ordered InSbTe₁.₅S₀.₅Se in Pm, No. 6 by PBEsol+D3(BJ) (remark: doubtful: it includes the strain energy of another functional's geometry) → E_mix (ref. InSbS₂Se and InSbTe₂Se, both P21/m) 30.23 meV/atom
ordered InSbTe₀.₅S₁.₅Se in Pm, No. 6 by r²SCAN+D3(BJ) (remark: doubtful: the cell and its end members may not have kept one structure) → E_mix (ref. InSbS₂Se and InSbTe₂Se, both P21/m) 42.77 meV/atom